Calculated properties

beta-Ga2O3 (010) (clean surface), surface O atom (bonded to 2 Ga, and to C of the adsorbate; 0.1 Å above the adsorbate-free surface's top heavy atom) beside reacted hexafluoroacetylacetone (enol) (split into C5HF6O2 (on Ga and O) and H (on O)), surface coverage 0.73 nm⁻² by r²SCAN+rVV10 (remark: the surface is metastable, as it has a lower form; other products may be lower) → minimum O–Ga bond length 1.92 Å, longest O-Ga bond distance 2.02 Å, O–C bond length to the adsorbate 1.49 Å
bare amorphous InGaZnO4, surface O atom (bonded to 2 Ga, and to Al of the adsorbate; 0.4 Å below the adsorbate-free surface's top heavy atom) beside intact adsorbed AlMe2Cl, coverage 0.86 per nm² by r²SCAN+rVV10 (remark: one small patch, and a learned potential made the glass; at best metastable, as a reacted form is lower) → minimum O–Ga bond length 1.89 Å, longest O-Ga bond distance 1.90 Å, O–Al bond length to the adsorbate 1.82 Å